DFT results

| compound | symmetry | system | theory | result |
|---|---|---|---|---|
| monoclinic WHfO5 | Pm, monoclinic | uniaxial strain ε = -1.2% along [001] | GGA-PBEsol | elastic strain energy 0.514 meV/atom; axial stress under uniaxial loading (tensile positive) -1.031 GPa |
| rhombohedral InAgAsI | R3m, rhombohedral | biaxially strained by -4.5% in the (11-20) plane | LDA | elastic strain energy 28.73 meV/atom; mean in-plane stress σ∥ (positive = tensile) -3.350 GPa |
| PbSiGe2 | P-4m2 | +1% uniaxial strain along [110] | GGA-PBEsol | elastic strain energy 0.502 meV/atom; axial stress under uniaxial loading (tensile positive) 0.609 GPa |
| monoclinic BiSbSeTe2 | P21/m, monoclinic | +2.4% (010) biaxial strain, out-of-plane dimension fixed | SevenNet-0+D3(BJ) (machine-learned potential) | elastic strain energy 8.180 meV/atom; mean in-plane stress σ∥ (positive = tensile) 1.494 GPa |